| compound | system | method | remark | result |
|---|---|---|---|---|
| bare (111) face of copper | reaction NMe3 → C3H8N* + H* (by C-H scission; NMe3 = trimethylamine), 0.88 nm² cell, gas at 10 Pa | transition-state theory on rev-vdW-DF2//r2SCAN+rVV10 | this method missed its lab check on sticking probabilities; assumes that the H is carried off | log10 of the net rate per site in s⁻¹, ignoring competing reactions (150 °C) -1.6; log10 of the net rate per site in s⁻¹, ignoring competing reactions (250 °C) -1.1; log10 of the net rate per site in s⁻¹, ignoring competing reactions (350 °C) -0.7; log10 of the net rate per site in s⁻¹, ignoring competing reactions (450 °C) -0.4 |
| amorphous SiO2 with 4.1 OH per nm² | reaction O-H* + Ru(EtCp)2 → O-Ru(EtCp)* + EtCpH (Ru(EtCp)2 = bis(ethylcyclopentadienyl)ruthenium) at a full inhibitor layer of 1,2,4-triazole (bound by triazole + OH* → C2H2N3* + H2O; 3.4 per nm²), less one molecule per cell,, 1.45 nm² cell, gas at 10 Pa | transition-state theory on optB88-vdW//r2SCAN+rVV10 | not checked against measurements; one patch of a glass that a learned potential made; the slab has a lower form; with estimated vibrations | log10 of the net rate per site in s⁻¹, ignoring competing reactions (150 °C) -15.3; log10 of the net rate per site in s⁻¹, ignoring competing reactions (250 °C) -12.4; log10 of the net rate per site in s⁻¹, ignoring competing reactions (350 °C) -10.8 |
| amorphous Si3N4 with 4.3 NH2 and 4.3 NH per nm² | reaction N-H* + MoCl5 → N-MoCl4* + HCl at a full inhibitor layer of acetic acid (bound by AcOH + NH2* → C2H3O2* + NH3; 4.3 per nm²), 1.16 nm² cell, gas at 10 Pa | transition-state theory on r2SCAN+rVV10 | not checked against measurements; a higher saddle may lie on the way; from a constrained structure, not a true saddle; its edge-sharing tetrahedra may be unusually reactive; one patch of a glass that a learned potential made; the by-product is still bonded; the slab has a lower form; with estimated vibrations | log10 of the net rate per site in s⁻¹, ignoring competing reactions (250 °C) 1.9; log10 of the net rate per site in s⁻¹, ignoring competing reactions (400 °C) 1.0; log10 of the net rate per site in s⁻¹, ignoring competing reactions (550 °C) 0.5 |
| bare W(110) | reaction Hf(NMe2)4 → C8H23HfN4* + H* (by C-H scission; Hf(NMe2)4 = tetrakis(dimethylamido)hafnium) at a full inhibitor layer of thiophene (bound by thiophene → C4H4S*; 2.7 per nm²), less one molecule per cell,, 1.48 nm² cell, gas at 10 Pa | transition-state theory on rev-vdW-DF2//r2SCAN+rVV10 | not checked against measurements; assumes that the H is carried off; with estimated vibrations | log10 of the net rate per site in s⁻¹, ignoring competing reactions (150 °C) -2.0; log10 of the net rate per site in s⁻¹, ignoring competing reactions (250 °C) -2.9; log10 of the net rate per site in s⁻¹, ignoring competing reactions (350 °C) -3.5 |